Ir(111) surface with a 1/4 ML (2×2) oxygen overlayer in fcc hollow sites, surface Ir atom (bonded to 9 Ir, and to O of the adsorbate; 1.2 Å below the adsorbate-free surface's top heavy atom; one of 2 alike) beside intact adsorbed CF3COOH, areal coverage of 0.98 per square nanometer by r2SCAN ΔSCF on r2SCAN+rVV10 geometries (remark: its lab check passed, but had no case like this; at best metastable, as a reacted form is lower; a bond of the surface opens) -> Fermi-referenced Ir 4f7/2 XPS binding energy calibrated to a single measured peak 60.69 eV, Ir 4f7/2 relative binding energy (substrate line set to zero) -0.12 eV, initial-state contribution to the Ir 4f7/2 core-level shift relative to the substrate peak -0.15 eV, Ir 4f7/2 XPS shift due to final-state effects, measured from the substrate's own peak 0.03 eV